DFT results

- ordered Hf0.5Zr0.5O2 [Pc], H_i, polar orthorhombic phase, Hf and Zr in alternate (001) planes, charge -1, C1 symmetry, local vibrational mode: the highest of 3: PBEsol at r²SCAN's lattice harmonic vibrational frequency (96-site supercell, single k-point) 1501 cm^-1
- platinum [Fm-3m], adsorbed atomic S on the (111) surface, unreconstructed, with the A step (close-packed, with a square microfacet), on the vicinal (557) surface with terraces 13.6 Å wide, one S per 8.3 Å of step, with S at the step, in an fcc hollow, bonded to 2 Pt of the step's foot and 1 Pt of the terrace: DFT (PBEsol) vertical position with respect to the bulk-terminated step edge (positive upward) -0.60 Å, lateral distance from the unrelaxed step edge (positive towards the lower terrace) 2.41 Å, shortest S-Pt interatomic distance 2.26 Å
- (2×1)-reconstructed Si(100) carrying one H on every dimer atom, etch step (*Si)2SiCl2 → the surface without it + SiCl2(g) (SiCl2 leaving; once the site has reacted with 1 HCl), A = 1.18 nm² per surface cell: HSE06-D3(BJ)//r²SCAN+rVV10 (remark: r2SCAN+rVV10 missed its lab check on barriers; a spin crossing wasn't calculated; its electronic state is in doubt; the saddle may be that of another motion) activation energy Ea 3.17 eV, reverse barrier height referenced to the adsorbed products 0.03 eV
- a-Si3N4 with an areal density of 4.3 per nm² for NH2 and 4.3 per nm² for NH, H2O adsorbed on a full inhibitor layer of pivalic acid (bound by tBuCOOH + NH2* → C5H9O2* + NH3; 3.4 per nm²), slab cell with a surface area of 1.16 nm²: HSE06-D3(BJ)//r²SCAN+rVV10 (remark: r2SCAN+rVV10 missed its lab check on layers' densities and losses; one patch of a glass that a learned potential made; the slab has a lower form) ΔE_ads for the molecularly adsorbed state (negative = stable) -0.34 eV
- HfMoP [P-62m], r2SCAN structure: HSE06 hybrid DFT ⟨vF⟩ 4.44 ×10⁵ m/s
- fluorite-type cobalt disilicide [Fm-3m], diffusion of Co-site Cu via Co vacancies, path: the lowest for long-range travel: r2SCAN meta-GGA (remark: not checked against measurements) diffusion energy barrier 2.63 eV
- the gas-phase dissociative electron attachment e⁻ + FeOBr2 → FeOBr⁻ + Br: CCSD(T)//ωB97X-D3(BJ) (remark: not checked against measurements; some of this molecule's thresholds have a large triples correction) minimum energy thermochemically required for the reaction at 0 K -0.76 eV
- CH4/α-quartz SiO2(0001), geminal silanol density 9.7 nm⁻², not dissociated, surface concentration 0.70E14 cm-2: HSE06-D3//r²SCAN+rVV10 (remark: the same calculation in r2SCAN+rVV10 missed its lab check) binding energy to the surface (negative if bound) -0.13 eV
- the gas-phase dissociation ZrCl(OMe) → ZrCl + OCH3: CCSD(T)//ωB97X-D3(BJ) (remark: not checked against measurements; a ground state's spin is unsure) bond cleavage energy at 0 K 5.45 eV
- elementary step Al(CH3)2Cl* + RuF5* → Al(CH3)2ClF* + RuF4* on Al-terminated RuAl(100): harmonic transition-state theory on rev-vdW-DF2 (remark: this method missed its lab check on barriers) log10 of the forward reaction rate per site in s⁻¹ at unit coverages and 200 °C 8.4, log10 of the forward reaction rate per site in s⁻¹ at unit coverages and 300 °C 9.3, log10 of the forward reaction rate per site in s⁻¹ at unit coverages and 400 °C 9.9, log10 of the reverse rate coefficient in s⁻¹ per surface site at 300 °C, for unit coverages of the reacting species -10.3
- elementary step CH3CCH* → CH2CCH* + H* on the Si-terminated (011) surface of IrSi (axes b < a < c): optB88-vdW//rev-vdW-DF2 (remark: the same calculation in rev-vdW-DF2 missed its lab check) Ea from the adsorbed reactant 1.01 eV, energy of the activated complex relative to the reactant in the gas phase -0.97 eV
- gas-phase reaction WO2Cl2 + HF → WO2FCl + HCl: ωB97M-V//PBE0-D3(BJ) (remark: not checked against measurements; the barrier from the reactants' complex may be much higher) single-step enthalpy of the transition state relative to separated reactants at 298 K 39.8 kJ/mol, Gibbs free energy of activation at 298 K and 1 bar (one step, relative to separated reactants) 82 kJ/mol, Gibbs free energy of activation at 500 K and 1 bar (one step, relative to separated reactants) 112 kJ/mol, Gibbs free energy of activation at 700 K and 1 bar (one step, relative to separated reactants) 142 kJ/mol